Calculated properties

Q: What does r²SCAN on r²SCAN+rVV10 geometries give for a Pca2_1 HfO₂ (010) slab in vacuum (6 cation layers) (polar axis c, 2×1 cell, bare, doped with 2 N for O and 1 O vacancy per 53 Å² cell, dopants in the middle layers) (remark: not checked against measurements; the doped film is only metastable; includes a rearrangement of a face)?
A: The reaction energy for N doping by NH₃ with H₂O given off is 2.800 eV per N.

Q: What does PBEsol on r²SCAN+rVV10 geometries give for a free-standing (101) film of 6 cation layers cut from tetragonal (P42/nmc) ZrO2 (indexed on a 3.6 × 3.6 × 5.2 Å cell, bare, doped with 1 N for O and 1 F for O per 45 Å² cell, dopants in the outermost cation layer) (remark: not checked against measurements)?
A: The ΔE_sol for host + HF + NH₃ → N-doped host + H₂O is 0.815 eV per N and the doping-induced shift of the dopant-side vacuum level relative to the far-side vacuum level is -0.22 eV.